First-principles data

Q: What does RPBE on rescaled r²SCAN geometries give for the Si_Cu-N_i pair in Cu (Fm-3m) (108-site supercell, pair separation 3.30 Å, 3 common host neighbors, N coordinated by 6 Cu) (remark: not checked against measurements)?
A: The binding energy (positive if they attract) is -0.084 eV.